According to HSE06 (relaxed in HSE06), a substitutional H on an O site in amorphous gallium zinc oxide (Ga/Zn = 1/1) (remark: a learned potential made the glass; not checked against measurements) has a standard deviation among sites of the lowest single-hop barrier for hydrogen hopping from a metal to a hydroxyl, charge state +1 of 0.27 eV and a σ of the lowest single-hop E_m over sites (H transfer from metal to metal, charge +1) of 0.81 eV.
At the r2SCAN+rVV10 level, Hf(MeCp)2Me(OMe) adsorbed on bare Cu2O(111) (undissociated, 0.81 molecules/nm²) (remark: at best metastable, as a reacted form is lower in r2SCAN+rVV10) shows a net Bader charge of the adsorbate of 0.09 e and a vacuum energy level shift on adsorption of -1.01 eV.
At the LAK on r2SCAN geometries level, an O atom (neighbours Ga at 1.92 Å (which has 4 O), Zn at 1.99 Å (4 O), Ga at 2.06 Å (3 O), In at 2.39 Å (6 O); 3.6 Å from the defect) at an O vacancy (charge 0; the missing O was bonded to 3 Ga; nearest metals Ga at 1.6 Å, Ga at 1.8 Å, Ga at 2.4 Å, Zn at 2.7 Å and Ga at 3.5 Å) in amorphous multicomponent oxide with In, Ga and Zn cations in a mole ratio of 1:2:1 (remark: such values missed their lab check; a learned potential made the glass) shows a nuclear quadrupole coupling constant C_Q of ¹⁷O of -2.54 MHz and an EFG asymmetry parameter η of 0.10.
At the r2SCAN level, a tin-on-hafnium substitution complexed with hydrogen at an interstitial site in monoclinic hafnium oxide [P21/c] (charge state -1) (remark: such values missed their lab check) shows an initial-state chemical shift of the oxygen 1s binding energy for one atom 3.4 Å from the centre of the defect, referenced to the perfect lattice of -0.32 eV, an initial-state O 1s core-level binding-energy shift relative to the perfect crystal (single atom 3.6 Å from the defect center, lower value of the 2 inequivalent sites at that distance) of -0.13 eV, an initial-state O 1s core-level shift (CLS, binding-energy scale) from pristine bulk for one atom in the shell 3.6 Å from the defect center, higher in value of the shell's 2 site classes of 0.07 eV, an initial-state chemical shift of the oxygen 1s binding energy for one atom 3.9 Å from the centre of the defect, referenced to the perfect lattice of 0.03 eV and an initial-state chemical shift of the oxygen 1s binding energy for one atom 4.1 Å from the centre of the defect, referenced to the perfect lattice of -0.36 eV.
According to r2SCAN+rVV10, polar orthorhombic Hf0.5Zr0.5O2 (space group 29) with a cation-site Ge fraction of 6.25% (film orientation (001), biaxial strain -2%, one Hf15Zr15Ge2O64 SQS, switching path: uniform, via tetragonal) has a mean anion displacement relative to the cations of 0.535 Å and an effective charge of an anion over its travel of -2.00 e.
According to PBE0-D3(BJ), gaseous [In(OiPr)3]2 has a min. d(In-O) (central atom–ligand) of 1.990 Å, an upper end of the range of central In to ligand O distances of 2.130 Å, an IAO net atomic charge on the central indium atom of 1.26 e, an atoms-in-molecules (AIM) charge of the central In atom of 1.89 e and an intramolecular distance between the two central atoms of 3.298 Å.
At the optB88-vdW//rev-vdW-DF2 level, the reaction Ir(MeCp)(chd)* → Ir(cyclo[CH2CHCHCHCHCH])(MeCp)* + H* on Ir(111) precovered with 7.4 O per nm² (1.61 nm² cell, chd: 1,3-cyclohexadiene) (remark: the same calculation in rev-vdW-DF2 missed its lab check on clean surfaces' barriers; any barrier to entering the layer is left out) shows a transition-state energy referenced to the vapour-phase reactant of -0.92 eV.
At the HSE06 level, interstitial H near the interface of Al2O3 on GaN(0001) (3.5 Å into the GaN from interface 2, the N face, (000-1), of GaN against Al2O3, bonded to 1 N at charge +1, bonded to 3 Ga at charge -1) (remark: one site in one model; one charge is only metastable; the H stays a proton, with its electrons on the stack's own atoms; its depth differs with its charge; this method missed its lab check) shows a +1/0 CTL relative to the GaN VBM of 4.18 eV, an E_c − E(+1/0), GaN of -0.97 eV, an ε(+1/0) − E_VBM, a-Al2O3 of 5.65 eV and a (+1/0) charge transition level below the CBM of amorphous Al2O3 of -0.22 eV.
According to r2SCAN+rVV10//rev-vdW-DF2, the cyclo-C(CHCH3)CHCHCHCHCH adsorption structure on Mo(321) (remark: the same calculation in rev-vdW-DF2 missed its lab check) has a formation energy ΔE_f with respect to gaseous CH4 and H2 of 5.39 eV.
According to optB88-vdW//rev-vdW-DF2, adsorbed CH2C(O)CHNCHO on Cu(111) (remark: the same calculation in rev-vdW-DF2 missed its lab check) has an E_form using CH4, H2O, NH3 and H2 gases as references of 5.91 eV.
According to r2SCAN+rVV10, the reaction [C2H3O2]* + MoO2(acac)2 → acac* + [C2H3O2]MoO2(acac) (MoO2(acac)2 = bis(acetylacetonato)dioxomolybdenum) at a full inhibitor layer of acetic acid (bound by AcOH + NH2* → C2H3O2* + NH3; 4.3 per nm²) on amorphous Si3N4 film surface with NH2 and NH site densities of 4.3 and 4.3 nm⁻², respectively (lateral cell area: 1.16 nm²) (remark: not checked against measurements; a higher saddle may lie on the way; from a constrained structure, not a true saddle; its edge-sharing tetrahedra may be unusually reactive; one patch of a glass that a learned potential made; the slab has a lower form) has an apparent barrier (transition state vs. separated reactants) of 2.00 eV and an activation barrier from the adsorbed state of 3.04 eV.
According to r2SCAN+rVV10//rev-vdW-DF2, the reaction Ru(C2H5)Cp(CO)2* → RuCp(CO)2* + C2H5* on Ru(10-11) (remark: this method puts whole depositions too far uphill) has a ΔE_r (each adsorbed species calculated separately) of -1.65 eV.
According to r2SCAN, an antimony-on-magnesium substitution in rutile magnesium fluoride [P42/mnm] has an unpaired-electron count n_unp at a net charge of +3 of 0.0, an unpaired-electron count n_unp at a net charge of +2 of 1, an unpaired-electron count n_unp at a net charge of +1 of 0.0, an unpaired-electron count n_unp at a net charge of 0 of 1, an unpaired-electron count n_unp at a net charge of -1 of 0.0 and an unpaired-electron count n_unp at a net charge of -2 of 1.
According to HSE06, Au on Si's site in α-quartz SiO2 [P3221] (charge -2, spin 1/2, about C1 symmetry, nucleus: O with 1 Si at 1.55 Å and 1 Au at 2.38 Å, 2.38 Å from the atom with the most spin) has a ¹⁷O HFC principal value A_ii (lowest in magnitude) of -21.3 MHz, a ¹⁷O A-tensor eigenvalue of intermediate magnitude of -21.4 MHz, a ¹⁷O principal hyperfine coupling constant (largest in magnitude) of -51.0 MHz and a core-polarisation term of the isotropic ¹⁷O HFCC of 7.81 MHz.
At the ωB97M-V//ωB97X-D3(BJ) level, the vapor-phase conversion of MoO2I2 and Al(CH3)2Cl into MoO2ClI and Al(CH3)2I by exchange of ligands (remark: not checked against measurements) shows a reaction enthalpy ΔH_r (298 K) of 12.6 kJ/mol, a Gibbs free energy change for the reaction at 100 °C and 1 bar of 9.8 kJ/mol, a Gibbs free energy change for the reaction at 200 °C and 1 bar of 8.9 kJ/mol, a Gibbs free energy change for the reaction at 300 °C and 1 bar of 8.1 kJ/mol and a Gibbs free energy change for the reaction at 400 °C and 1 bar of 7.2 kJ/mol.
At the rev-vdW-DF2 level, the reaction SiI2OCH(CH3)2* → CH3CH(CH3)O* + SiI2* on Si-terminated C54-TiSi2(111) (remark: not checked against measurements) shows a ΔE_r (each adsorbed species calculated separately) of 0.26 eV.
At the HSE06 level, a near-interface Si dangling bond (three Si–C back bonds) in model 2 of polar-face 4H-SiC/SiO2 after H addition (0.8 Å from the SiO2/4H-SiC(0001) Si-face interface (interface 1), on the 4H-SiC side) (remark: one site in one model; shallow levels aren't counted; a lower structure may be missing) shows a charge state of lowest formation energy for E_F from E_v to E_c of 4H-SiC of 0.00 e.
According to CCSD(T)//PBE0-D3(BJ), the gas-phase reaction SiH2Et2 → SiHEt2 + H has a DH_298 (bond dissociation enthalpy) of 390.3 kJ/mol.
At the r2SCAN+rVV10 level, Pca2₁ ZrO2 with 6.25% Al on cation sites, compensated by vacancies on 1.56% of O sites ((001) film, -2% biaxial strain, one Zr30Al2O63 SQS) shows a mass per unit volume of 6.035 g cm⁻³ and an effective phonon frequency of the polar modes of 296 cm-1.
According to RPBE//rev-vdW-DF2, a (001)-oriented surface of rhodium silicide (RhSi) [Pnma] (outer planes as cut: Si/Si/Rh/Rh at depths of 0.0/0.7/1.7/2.3 Å, axes: 5.6 × 3.1 × 6.4 Å) (remark: not checked against measurements) has a surface energy σ (at mid-range chemical potentials) of 1.96 J/m².
According to PBEsol on r2SCAN geometries, vacancy-assisted ruthenium migration in tantalum disilicide (TaSi2) [P6222] (on the Ta sublattice, in a pair with one Ta vacancy) (remark: not checked against measurements; an upper bound; activation energies built on it missed their lab check) has an E_m along [001] of 5.83 eV, an upper bound on the 3D migration barrier of 6.03 eV and a highest transition-state energy among the impurity hops, referenced to the ground-state impurity–vacancy complex of 4.28 eV.
At the rev-vdW-DF2 level, atomic N on the W(110) surface (the most weakly bound atom of an adsorbed layer of 5.3 N atoms/nm² (3 per cell), with the others left on the surface, most stable site) shows a vertical offset of N above the highest atoms of the clean substrate of 1.12 Å, a nearest-neighbor N–W distance of 1.96 Å, a d(N–N) to the nearest other atom of the adlayer of 3.36 Å and a QTAIM charge of N of -1.23 e.
At the RPBE//rev-vdW-DF2 level, atomic Al overlayer on Ni2Al3(10-11), Al-terminated surface (simulation cell of 1.21 nm² in the surface plane) (remark: not checked against measurements; the program warned about an electronic state) shows a mean formation energy per adsorbate under Al-rich conditions (μ_Al of the bulk solid) at 6.6 nm⁻² of -0.08 eV, a mean formation energy per adsorbate under Al-rich conditions (μ_Al of the bulk solid) at 8.3 nm⁻² of -0.05 eV, a mean formation energy per adsorbate under Al-rich conditions (μ_Al of the bulk solid) at 10.8 nm⁻² of -0.06 eV and a mean formation energy per adsorbate under Al-rich conditions (μ_Al of the bulk solid) at 12.4 nm⁻² of -0.06 eV.
According to r2SCAN+rVV10, monoclinic (P21/c) Hf0.5Zr0.5O2 with Mg on 3.12% of the cation sites and compensating vacancies on 1.56% of the O sites (clamped to the polar phase's (001) plane at -3% biaxial strain, in its own lowest orientation, one quasi-random Zr16Hf15MgO63 cell) has an average Bader charge per Mg atom of 1.76 e, an average Bader charge per Hf atom of 2.71 e, an average Bader charge per Zr atom of 2.67 e and an average Bader charge per O atom of -1.35 e.